* 3-atom Cu cluster supported on α-cristobalite SiO2(101) with a single-silanol density of 4.9 nm⁻², most stable structure located, not reacted with the substrate: r2SCAN+rVV10 (remark: this method missed its lab check; may include a change of the surface itself; the intact adatom is only metastable) binding energy per atom against isolated adatoms (positive if bound) 1.16 eV, energy to detach one atom as an isolated adatom 1.32 eV